HfTi7N4 in Imm2, +0.75% shear strain between [010] and [001] | GFN1-xTB (tight binding) | elastic strain energy -50.96 meV/atom | τ -6.971 GPa
ordered Mg0.75Zn0.25S in No. 221, ε_biax = -0.75% in the (001) plane | DFT (PBE) | elastic strain energy 1.001 meV/atom | mean in-plane stress (negative in compression) -1.198 GPa
4H-silicon carbide in No. 186, -0.5% axial strain in the [0001] direction | GFN1-xTB (tight binding) | elastic strain energy 0.384 meV/atom | uniaxial stress (tension positive) -2.170 GPa
TiSnSe4, sheet, biaxial in-plane strain ε = +1.5% | PET-OMAD-S (machine-learned potential) | elastic strain energy 3.698 meV/atom | mean in-plane 2D stress (positive = tensile) 0.979 N/m
Al3NO3 in No. 166, +1% axial strain in the [0001] direction | PET-OMat-S+D3(BJ) (machine-learned potential) | elastic strain energy 1.260 meV/atom | uniaxial stress (tension positive) 4.378 GPa
SrCdZnAs2 in P3m1, +3% biaxial strain in the (0001) plane, other dimensions held | r2SCAN+D4 | elastic strain energy 17.78 meV/atom | mean in-plane stress (negative in compression) 3.658 GPa
cobalt chloride, sheet, uniaxially strained in-plane by +2%, normal to a shortest lattice vector, remaining dimensions unchanged | MACE-MPA-0 (machine-learned potential) | elastic strain energy 1.872 meV/atom | 2D uniaxial stress σ (positive in tension) 0.821 N/m
In5AlN6 in No. 8, +0.75% axial strain in the [100] direction | GFN1-xTB (tight binding) | elastic strain energy 0.247 meV/atom | uniaxial stress (tension positive) 0.637 GPa